First-principles data

Rb2AgAuS2 in P-6m2
functional: HSE06
volume: 27.1 A^3/atom

SnZr<sub>2</sub> in #129
functional: r²SCAN+D3(BJ)-ATM+SOC
volume: 22.7 A^3/atom